Within r2SCAN+D4, a freestanding sheet of delta-GaSe [#186] (1 layer) is found to have a hole effective mass m_h* harmonically averaged over directions of 2.765 m0.
Within r2SCAN, Ca2CdC3N6 [#12] is found to have a hole effective mass m_h* harmonically averaged over directions of 1.113 m0.
TlInTe5 [#82] was studied in PBE+D3(BJ), where its hole effective mass m_h* harmonically averaged over directions equals 0.240 m0, its modulus of rigidity (Hill average) equals 15.27 GPa, its Hill-averaged Young's modulus equals 37.14 GPa, its highest zone-center phonon frequency of the computed cell equals 176.6 cm^-1, its enthalpy of mixing ΔH_mix from the I4/m end members In2Te5 and Tl2Te5 equals 1.068 meV atom⁻¹ and its ν_VRH equals 0.216.
MgZn2O3 [#36] was studied in LDA, where its hole effective mass m_h* harmonically averaged over directions equals 0.703 m0.